First-principles data

Al3GaO6 (space group Cm), neutral Al vacancy (site 1 of 3), 30-atom cell, from the pure elements / MACE-MPA-0 (machine-learned potential) / energy of formation: 12.71 eV
LaSc₃N (space group Pm3̄m, #221) / LDA / a: 4.538 Å
tungsten ditelluride (WTe₂), nanosheet / HSE06 / calculated widest gap in the density of states around EF: 1.739 eV / calculated E_gap (HOMO-LUMO): 1.739 eV
Al2NP (space group R3m) / PET-OMat-S (machine-learned potential) / bulk modulus B: 110 GPa
MgSnO2 (space group Pm), Al substituting for Mg (site 2 of 3), 1 in 6 / PBEsol+D3(BJ) (remark: doubtful) / total magnetization of the cell: 0.002 μ_B / largest single-site spin moment (m_max): 0.000 μ_B
Ti₄CN₃ (space group Pm3̄m, #221) / PET-OMAD-S (machine-learned potential) / E_f: -1.74 eV atom⁻¹
Ga₃In₉Se₉TeS₂ (space group P31m, #157) / PBE+D3(BJ) / conduction-band effective mass: 0.08 m0
Hf3CN2 (space group P2/m), O substituting for N (site 1 of 3), 1 in 8 / PBE (remark: doubtful: it includes the strain energy of another functional's geometry) / energy of substitution: -1.11 eV